ZrCoZn5 [No. 123]; r2SCAN meta-GGA; logarithmic volume derivative of the magnetic moment 1.06; inverse volume compressibility 101 GPa
Ni6InAl [No. 123]; r2SCAN meta-GGA; interband contribution to ε2 at 0.5 eV 36; interband contribution to ε2 at 0.75 eV 60; interband contribution to ε2 at 1 eV 57; interband contribution to ε2 at 1.25 eV 51; interband contribution to ε2 at 1.5 eV 39; interband contribution to ε2 at 2 eV 22
RbAg2TiF8 [No. 2]; r2SCAN meta-GGA; mh* at 3° from [1−11] 4.3 m0; mh* at 28° from [111] 11 m0
Sr4N2IF [No. 166]; r2SCAN meta-GGA; energy separation ΔE to the next valence band 0.00 eV
TaNiS3 [No. 11]; r2SCAN+rVV10; bulk elastic modulus 44 GPa
V2Ru3As2 [No. 160]; r2SCAN meta-GGA; logarithmic volume derivative of the magnetic moment 0.75; inverse volume compressibility 205 GPa
MgCr2V2S8 [Imm2]; r2SCAN meta-GGA; calculated minimum direct band gap 0.32 eV
Cs3Cd2F7 [No. 139]; r2SCAN meta-GGA; principal EFG component Vzz at the Cd site -2.25 ×10²¹ V/m²; Cd quadrupolar asymmetry parameter ηQ 0.00